First-principles data

Formula	Space group	System	Theory	Remark	Result
(1 0 0) Mn2 Zn5 surface	C2/c	11.7 Å slab	r²SCAN	not the ground state	density of states within about 0.2 eV of the Fermi level 0.449 states/eV per atom; spin polarisation near the Fermi level -42.24 %; largest spin moment on one atom 3.922 μB
Ni5Cu3Au	Imm2	-	MACE-MPA-0 (machine-learned potential)	-	volume 12.0 Å³ per atom